Calculated properties

When the etch step (*Si)2(*SiH)Si• + CH3Cl(g) → (*Si)2(*SiH)SiCl + CH3(g) (the dangling bond taking Cl from CH3Cl) on Si(100)-(2×1), with one H on each dimer atom (1.18 nm² cell) is calculated with r²SCAN+rVV10 (remark: this method missed its lab check on barriers; semilocal DFT tends to lower or remove radicals' barriers), the Ea (from the adsorbed state) is 0.29 eV, the ΔE‡ measured from the separated reactants is 0.05 eV, the backward activation energy Ea,b (adsorbed products as reference) is 0.72 eV and the effective barrier (largest energy rise from an earlier to a later state along the pathway, including desorption) is 0.29 eV.
When the reaction O-Zr(NMe2)3* + NH2 → O-Zr(NMe2)2(NMeCH2)* + NH3 (hydrogen abstraction by a radical; following O-H* + Zr(NMe2)4 → O-Zr(NMe2)3* + HNMe2; the grafted Zr is bonded to one O and one OH of the surface) on α-cristobalite SiO2(101) with 4.9 single silanols per nm² (1.63 nm² cell) is calculated with RPBE//r²SCAN+rVV10 (remark: not checked against measurements; a lower path may exist; depends on whether the radical takes a hydrogen bond; the starting surface has a lower form), the Ea from the adsorbed state is -0.02 eV, the apparent barrier referenced to separated reactants is -0.07 eV, the energy barrier of the reverse surface reaction, from adsorbed products is 0.94 eV and the overall reaction barrier, maximum energy rise from any state to a subsequent state, including product desorption is 0.00 eV.
When the ligand transfer F* + Al(C2H5)3 → C2H5* + AlF(C2H5)2, which hands C2H5 to a top Hf atom (originally bonded to 6 F) on (100) surface of HfF4 (cell area 1.52 nm²) is calculated with HSE06-D3(BJ)//r²SCAN+rVV10 (remark: r2SCAN+rVV10 missed its lab check on barriers; a higher saddle may lie on the way), the Ea from the adsorbed state is 0.24 eV, the energy of the TS referenced to the separated reactants is -1.40 eV, the reverse barrier height referenced to an intermediate is 0.49 eV and the overall activation energy with desorption included, taken as the largest climb from any state to a later one is 1.97 eV.
When the reaction O-AlMeCl* + H2O → O-AlCl(OH)* + CH4 (co-reactant's ligand exchange; following O-H* + AlMe2Cl → O-AlMeCl* + CH4; the grafted Al is bonded to one O and one OH of the surface) on hydroxylated h-La2O3(0001) with 10.0 OH/nm² (surface supercell of 1.20 nm²) is calculated with RPBE//r²SCAN+rVV10 (remark: r2SCAN+rVV10 missed its lab check on barriers; a higher saddle may lie on the way; the barrier may be largely the molecule's release from another site; the saddle covers only a later part of the step), the Ea from the adsorbed state is 1.03 eV and the apparent barrier referenced to separated reactants is 0.75 eV.
When the etch step (*Ge)(*GeF)2GeF + NH3(g) → (*Ge)(*GeF)2Ge(NH2) + HF(g) (NH3 replacing F) on Ge(110), with one F on each top Ge atom (1.36 nm² cell) is calculated with rev-vdW-DF2//r²SCAN+rVV10 (remark: r2SCAN+rVV10 missed its lab check on barriers), the Ea from the adsorbed state is 0.67 eV, the energy of the TS referenced to the separated reactants is -0.25 eV, the reverse barrier height referenced to an intermediate is 0.21 eV and the overall activation energy with desorption included, taken as the largest climb from any state to a later one is 1.07 eV.
We ran ωB97M-V//r²SCAN+rVV10 on the reaction GaCl3(g) → GaCl2* + Cl* (dissociative adsorption; GaCl2 goes to the Sb atom and Cl to the Ga atom) at two bonded surface atoms (bare Ga and bare Sb) on bare GaSb(110) (surface supercell of 1.58 nm²) (remark: r2SCAN+rVV10 missed its lab check on barriers) and found that its Ea from the adsorbed state is 0.80 eV, its apparent barrier referenced to separated reactants is -1.30 eV and its Ea,rev is 0.48 eV.
We ran RPBE//r²SCAN+rVV10 on the ligand transfer F* + CCl4 → Cl* + CFCl3, which hands Cl to a top Zn atom (originally bonded to 5 F) on (110) surface of ZnF2 (cell area 1.65 nm²) (remark: r2SCAN+rVV10 missed its lab check on barriers; the saddle may be that of another motion) and found that its Ea from the adsorbed state is 0.83 eV, its energy of the TS referenced to the separated reactants is 1.22 eV, its transition-state energy relative to the adsorbed products is 1.19 eV and its overall activation energy with desorption included, taken as the largest climb from any state to a later one is 1.22 eV.
We ran r²SCAN+rVV10 on the reaction N-H* + AlH3(NMe3) → N-AlH2(NMe3)* + H2 (first ligand exchange) on β-phase Si3N4(0001) at coverages of 6.0 NH2 nm⁻² and 6.0 NH nm⁻² (simulation cell of area 1.50 nm²) (remark: this method missed its lab check on barriers) and found that its activation energy Ea measured from the adsorbed state is 1.12 eV, its E(TS) − E(separated reactants) is 0.29 eV and its reverse energy barrier from the product state before desorption is 1.47 eV.
We ran HSE06-D3(BJ)//r²SCAN+rVV10 on the reaction Bi (adatom) + Si (top layer) → Bi (top layer) + Si (adatom) (an adatom's exchange into the top layer) on adsorbate-free Si(001)-(2×1) strained biaxially by −3.0% in the surface plane (surface supercell of 2.22 nm²) (remark: not checked against measurements) and found that its activation energy Ea is 1.09 eV and its Ea,rev is 1.10 eV.
When the reaction O-H* + O-La(OH)2* → (O)2La(OH)* + H2O (condensation; following O-H* + LaCp3 → O-La(C5H5)2* + CpH and then O-La(C5H5)2* + H2O → O-La(C5H5)(OH)* + CpH and then O-La(C5H5)(OH)* + H2O → O-La(OH)2* + CpH; the grafted La is bonded to one O and two OH of the surface) on (0001) surface of α-Al2O3, hydroxylated with 15.3 bridging OH per nm² (simulation cell of area 1.37 nm²) is calculated with r²SCAN+rVV10 (remark: not checked against measurements), the Ea is 0.54 eV, the reverse energy barrier from the product state before desorption is 0.07 eV and the effective barrier with desorption included (largest climb from any state to a later one along the reaction path) is 1.55 eV.
We ran HSE06-D3(BJ)//r²SCAN+rVV10 on the ligand transfer F* + Al(CH3)2(OCH3) → OCH3* + AlF(CH3)2, which hands OCH3 to a top Zn atom (originally bonded to 4 F and 1 O) on surface-fluorinated wurtzite ZnO(10-10), θ(F) = 11.9 nm⁻² (cell area 1.34 nm²) (remark: r2SCAN+rVV10 missed its lab check on barriers; a higher saddle may lie on the way; a lower path may exist; the surface is metastable, as it has a lower form) and found that its Ea from the adsorbed state is 1.69 eV and its energy of the TS referenced to the separated reactants is -0.64 eV.
When the reaction C2H2(g) → C2H2* (addition to dangling bonds; one C atom bonds to each site) at two top atoms that face each other across a trough (bare Ge and bare Ge) on otherwise H-covered Si(110) (1.25 nm² cell) is calculated with r²SCAN+rVV10 (remark: this method missed its lab check on barriers; a lower path may exist), the Ea from the adsorbed state is 0.08 eV, the apparent barrier referenced to separated reactants is -0.07 eV, the Ea,rev is 2.15 eV and the effective energy barrier (largest climb from any state to any later state on the path) is 0.08 eV.
When the reaction GeCl2(g) + H* → GeHCl2* (insertion in a surface bond) at a surface Sn atom next to Ge on H-covered Ge(001)-2×1 (surface supercell of 2.56 nm²) is calculated with ωB97M-V//r²SCAN+rVV10 with a CCSD(T) cluster correction (remark: not checked against measurements), the Ea from the adsorbed state is 1.09 eV, the apparent barrier referenced to separated reactants is 0.35 eV, the Ea,rev is 1.65 eV and the effective energy barrier (largest climb from any state to any later state on the path) is 1.09 eV.
We ran RPBE//r²SCAN+rVV10 on the reaction N2H4 → NHNH2* + H* (dissociative adsorption) on unpassivated InP(110) surface (surface supercell of 1.47 nm²) (remark: r2SCAN+rVV10 missed its lab check on barriers) and found that its Ea from the adsorbed state is 1.66 eV, its apparent barrier referenced to separated reactants is 0.96 eV and its Ea,rev is 0.86 eV.
When the reaction O-H* + O-SiH3* → (O)2SiH2* + H2 (later ligand exchange; following O-H* + SiH3(NiPr2) → O-SiH3* + HNiPr2; the grafted Si is bonded to two O of the surface) on hydroxylated monoclinic HfO2(-111), with 2.3 terminal OH and 2.3 bridging OH per nm² (1.31 nm² cell) is calculated with rev-vdW-DF2//r²SCAN+rVV10 (remark: r2SCAN+rVV10 missed its lab check on barriers; a higher saddle may lie on the way; the saddle covers only a later part of the step), the Ea is 0.23 eV.
We ran ωB97M-V//r²SCAN+rVV10 on the reaction O-H* + TaCl5 → O-TaCl4* + HCl (first ligand exchange) on hydroxylated monoclinic ZrO2(-111), with 4.5 bridging OH per nm² (1.33 nm² cell) (remark: r2SCAN+rVV10 missed its lab check on barriers; a more strongly bound state lies off this path; the saddle covers only part of the step) and found that its Ea from the adsorbed state is 0.50 eV.
When the etch step *PdBr + *Br → PdBr2(g) (the Pd is an adatom, and takes Br from the terrace) on Pd(111) at a terrace loading of 3.8 Br/nm² (cell area 1.05 nm²) is calculated with RPBE//r²SCAN+rVV10 (remark: not checked against measurements; its electronic state is in doubt; the saddle may be that of another motion), the energy barrier is 0.01 eV and the transition-state energy relative to the adsorbed products is 0.35 eV.
When the reaction Ga(C2H5)2* → GaC2H5* + H* + C2H4(g) (β-hydride elimination; the group's β H atom goes to a surface In atom that is bonded to its site) at two bonded surface atoms (In-H and As-Ga(C2H5)2) on otherwise clean InAs(110) (1.57 nm² cell) is calculated with r²SCAN+rVV10 (remark: not checked against measurements), the activation energy Ea is 1.73 eV and the energy barrier of the reverse surface reaction, from adsorbed products is 0.72 eV.
We ran HSE06-D3(BJ)//r²SCAN+rVV10 on the reaction Cl* + H* → HCl(g) (recombinative desorption) at neighbouring atoms of two dimers in one row (Ge-Cl and Ge-H) on otherwise clean Ge(001) 2×1 surface with one substitutional P atom dimerised with the first atom (surface supercell of 2.56 nm²) (remark: r2SCAN+rVV10 missed its lab check on barriers) and found that its activation energy Ea is 2.03 eV and its energy barrier of the reverse surface reaction, from adsorbed products is 0.21 eV.
When the reaction NH3(g) + CH3* → NH2* + CH4(g) (exchange with a surface group; the molecule's H atom bonds to the surface group's C atom, and the rest of the molecule stays on the surface) at a surface In atom next to N on otherwise clean GaN(10-10) (a neighbouring N bears H, 1.32 nm² cell) is calculated with HSE06-D3(BJ)//r²SCAN+rVV10 (remark: not checked against measurements), the Ea from the adsorbed state is 1.66 eV, the apparent barrier referenced to separated reactants is 0.04 eV and the energy barrier of the reverse surface reaction, from adsorbed products is 0.90 eV.
When the reaction O-H* + SiH3(NiPr2) → O-SiH3* + HNiPr2 (first ligand exchange) on TiN(111), with a full layer of O in the places of the next N, and H on one O in three (0.93 nm² cell) is calculated with RPBE//r²SCAN+rVV10 (remark: r2SCAN+rVV10 missed its lab check on barriers), the Ea from the adsorbed state is 0.77 eV, the apparent barrier referenced to separated reactants is 1.15 eV, the Eb,rev from an intermediate state is 1.19 eV and the overall reaction barrier, maximum energy rise from any state to a subsequent state, including product desorption is 1.15 eV.
When the reaction GaCl3(g) → GaCl2* + Cl* (dissociative adsorption) at two atoms of one trimer (bare As and bare As) on clean GaAs(111)B-2×2 (1.66 nm² cell) is calculated with HSE06-D3(BJ)//r²SCAN+rVV10 (remark: r2SCAN+rVV10 missed its lab check on barriers), the Ea from the adsorbed state is 1.33 eV, the apparent barrier referenced to separated reactants is 0.21 eV and the Ea,rev is 0.84 eV.
When the etch step HF(g) → F (on 1 Mo) + H (on 1 N) (HF splitting its H-F bond, starting over Mo and N) on adsorbate-free β-Mo2N(001) (cell area 1.44 nm²) is calculated with r²SCAN+rVV10 (remark: not checked against measurements; its electronic state is in doubt; r2SCAN+rVV10's magnetism here may be an artefact; the surface is metastable, as it has a lower form), the Ea from the adsorbed state is 0.07 eV, the energy of the TS referenced to the separated reactants is -0.46 eV and the reverse reaction barrier is 0.84 eV.
When the reaction Ta-N + NH3 → Ta-NH2 + H-N of one molecule with one Ta-N bond in Ta3N5 (amorphous) (local geometry of one bond selected for a low transition state: length 1.97 Å, Ta–N–Ta angles involving it 100° and 135°, 5 N nearest neighbours at the attacked Ta, 3 Ta at the leaving N) is calculated with r²SCAN on r²SCAN+rVV10 geometries (remark: barely checked against measurements; a learned potential made the glass; other bonds change too; probably about 0.2 eV too low, to judge by coupled cluster on molecules; the search is unsure in glasses with a metal; includes the molecule's move from another atom, where it may react more easily; the attacked bond doesn't fully break), the reaction barrier measured from the molecule's most stable state beside the bond is 0.52 eV.